Computed values

Compound  Theory  Remark  log10 of the reverse rate constant in s⁻¹ at 300 °C, per site at unit coverages
the reaction AlH(CH3)2Br* → AlH(CH3)Br* + CH3* on Al-terminated γ-TiAl(110)  harmonic transition-state theory on RPBE//rev-vdW-DF2  further bonds break past the saddle  6.2